First-principles data

Q: What does r2SCAN molecular dynamics give for the recoil ejection of HfBr from the surface of amorphous HfO2 slab, bare before O was replaced by 2 Br at 0.8 per nm² (HfBr with its shared ligands kicked outward normal to the surface, its Hf bonded to 5 surface O atoms and its Br atoms making 1 bonds to surface Hf, Hf 1.65 Å under the uppermost atom, 1.19 nm², 0 K) (remark: not checked against measurements; it probably comes clear as an ion, and the cost of making it neutral is counted; a learned potential made the glass)?
A: The estimated outward kinetic energy of the ejected HfBrO2 after a recoil of 20.77 eV is 0.44 eV.